Crystal; System; Theory; Remark; Nuclear quadrupole coupling constant C_Q of ⁶⁷Zn [MHz]
a-InGaZnO4 (low density, 5.24 g/cc); Zn atom (bonded to 4 O at 1.91 to 2.22 Å), sample 6, generated by quenching, no defect introduced; LAK on r²SCAN geometries; "such values missed their lab check; a learned potential made the glass"; 27.1